crystal  space group  case  method  electronic DOS in a window of about ±0.2 eV centered on the Fermi energy [states/eV per atom]
LuAuTe2  #166  -  GGA-PBEsol  0.121
Ti3STe5  #156  ε_biax = +3% in the (0001) plane, all other strains zero  HSE06+D3(BJ)  0.212